| compound | symmetry | method | result |
|---|---|---|---|
| monoclinic Tl2Ce2US6 | C2/m | r2SCAN+rVV10 | U–S nearest-neighbor distance 2.71 Å; Ce–S nearest-neighbor distance 2.83 Å; Tl–S nearest-neighbor distance 3.21 Å |
| cubic spinel zinc indium sulfide | - | r2SCAN meta-GGA | Zn–S nearest-neighbor distance 2.38 Å; In–S nearest-neighbor distance 2.62 Å |
| tetragonal SrMg2AuGa | I4mm | r2SCAN meta-GGA | Au–Ga nearest-neighbor distance 2.60 Å; Mg–Au nearest-neighbor distance 2.78 Å; Sr–Ga nearest-neighbor distance 3.40 Å |
| monoclinic Cs2Tb2HfTe6 | C2/m | r2SCAN+rVV10 | Hf–Te nearest-neighbor distance 2.91 Å; Tb–Te nearest-neighbor distance 3.08 Å; Cs–Te nearest-neighbor distance 3.76 Å |
| orthorhombic CaYCuTeS2 | Cmcm | r2SCAN meta-GGA | Cu–S nearest-neighbor distance 2.31 Å; Cu–Te nearest-neighbor distance 2.61 Å; Y–S nearest-neighbor distance 2.74 Å; Ca–S nearest-neighbor distance 2.91 Å |
| tetragonal Sc4CS3 | I4/mmm | r2SCAN meta-GGA | Sc–C nearest-neighbor distance 2.22 Å; Sc–S nearest-neighbor distance 2.55 Å |
| monoclinic niobium pyrophosphate | P21 | r2SCAN meta-GGA | P–O nearest-neighbor distance 1.50 Å; Nb–O nearest-neighbor distance 2.00 Å |
| orthorhombic Cu5Ga6 | Immm | r2SCAN meta-GGA | Cu–Ga nearest-neighbor distance 2.52 Å |
| orthorhombic Sc(SeH)Se | Pmn21 | r2SCAN+rVV10 | H–Se nearest-neighbor distance 1.47 Å; Sc–Se nearest-neighbor distance 2.66 Å |
| orthorhombic ordered Zr0.25Ti0.75 | Cmcm | r2SCAN meta-GGA | smallest titanium–titanium separation d_min 2.94 Å; Zr–Ti nearest-neighbor distance 2.94 Å |
| tetragonal ScZr2TaO | P4/mmm | r2SCAN meta-GGA | Sc–O nearest-neighbor distance 2.13 Å; Zr–O nearest-neighbor distance 2.27 Å; Zr–Ta nearest-neighbor distance 3.12 Å |
| hexagonal Mg3Ru3Ge2Si | P-62m | r2SCAN meta-GGA | Ru–Si nearest-neighbor distance 2.43 Å; Ru–Ge nearest-neighbor distance 2.58 Å; Mg–Si nearest-neighbor distance 2.65 Å |
| monoclinic PaSnSe3 | P21/m | r2SCAN+rVV10 | Sn–Se nearest-neighbor distance 2.74 Å; Pa–Se nearest-neighbor distance 2.85 Å |
| KPb2NpBr8 | P2/m | r2SCAN+U | Np–Br nearest-neighbor distance 2.90 Å; Pb–Br nearest-neighbor distance 2.95 Å; K–Br nearest-neighbor distance 3.22 Å |
| rhombohedral Sc4CoPd2Ag | R-3m | r2SCAN meta-GGA | Sc–Co nearest-neighbor distance 2.73 Å; Sc–Pd nearest-neighbor distance 2.76 Å; Sc–Ag nearest-neighbor distance 2.90 Å |
| orthorhombic MoRhCu | Imm2 | r2SCAN meta-GGA | Mo–Rh nearest-neighbor distance 2.62 Å; Mo–Cu nearest-neighbor distance 2.64 Å |
| hexagonal Tb2Mn12P7 | P-6 | r2SCAN meta-GGA | Mn–P nearest-neighbor distance 2.31 Å; Tb–P nearest-neighbor distance 2.89 Å |
| monoclinic MgMnGa4Se8 | C2 | r2SCAN+rVV10 | Ga–Se nearest-neighbor distance 2.41 Å; Mn–Se nearest-neighbor distance 2.54 Å; Mg–Se nearest-neighbor distance 2.57 Å |
| tetragonal LaPt3Sn | I4mm | r2SCAN meta-GGA | Pt–Sn nearest-neighbor distance 2.58 Å; La–Pt nearest-neighbor distance 3.07 Å |
| tetragonal Pt4CuZn | P4/mmm | r2SCAN meta-GGA | Pt–Cu nearest-neighbor distance 2.64 Å; Pt–Zn nearest-neighbor distance 2.66 Å |
| monoclinic TlBa2BiO6 | C2/m | r2SCAN meta-GGA | Bi–O nearest-neighbor distance 2.11 Å; Tl–O nearest-neighbor distance 2.23 Å; Ba–O nearest-neighbor distance 2.69 Å |
| orthorhombic Ba2Ga5Ge | Cmcm | r2SCAN meta-GGA | smallest gallium–gallium separation d_min 2.46 Å; Ga–Ge nearest-neighbor distance 2.58 Å; Ba–Ga nearest-neighbor distance 3.37 Å |
| trigonal NaMn2Se3 | P-3m1 | r2SCAN meta-GGA | Mn–Se nearest-neighbor distance 2.57 Å; Na–Se nearest-neighbor distance 2.97 Å |
| orthorhombic MoCo2Zn2 | Cmmm | r2SCAN meta-GGA | Co–Zn nearest-neighbor distance 2.52 Å; Mo–Co nearest-neighbor distance 2.59 Å |
| monoclinic HfZr2NiPd3As4 | Pm | r2SCAN meta-GGA | Ni–As nearest-neighbor distance 2.45 Å; Pd–As nearest-neighbor distance 2.48 Å; Zr–As nearest-neighbor distance 2.61 Å; Hf–As nearest-neighbor distance 2.75 Å |
| monoclinic Sc2Ru4Ga3 | C2/m | r2SCAN meta-GGA | smallest gallium–gallium separation d_min 2.46 Å; smallest ruthenium–ruthenium separation d_min 2.46 Å; Ru–Ga nearest-neighbor distance 2.48 Å; Sc–Ru nearest-neighbor distance 2.63 Å |
| tetragonal Sr2IrPd3Sn4 | P-4m2 | r2SCAN meta-GGA | Ir–Sn nearest-neighbor distance 2.65 Å; Pd–Sn nearest-neighbor distance 2.65 Å; Sr–Pd nearest-neighbor distance 3.47 Å |
| tetragonal CaCu2GeSe4 | I-42m | r2SCAN meta-GGA | Ge–Se nearest-neighbor distance 2.38 Å; Cu–Se nearest-neighbor distance 2.45 Å; Ca–Se nearest-neighbor distance 2.85 Å |
| CaPt3Ge | P4mm | r2SCAN meta-GGA | Pt–Ge nearest-neighbor distance 2.33 Å; Ca–Pt nearest-neighbor distance 2.97 Å |
| monoclinic C15H22O2 | C2 | r2SCAN+rVV10 | C–H nearest-neighbor distance 1.09 Å; C–O nearest-neighbor distance 1.23 Å; smallest carbon–carbon separation d_min 1.35 Å |
| C4H11NO2 | P21/c | r2SCAN+rVV10 | H–O nearest-neighbor distance 0.99 Å; H–N nearest-neighbor distance 1.02 Å; C–H nearest-neighbor distance 1.09 Å; C–N nearest-neighbor distance 1.47 Å |
| monoclinic Na3Ca2PaS6 | C2/m | r2SCAN meta-GGA | Pa–S nearest-neighbor distance 2.65 Å; Ca–S nearest-neighbor distance 2.82 Å; Na–S nearest-neighbor distance 2.88 Å |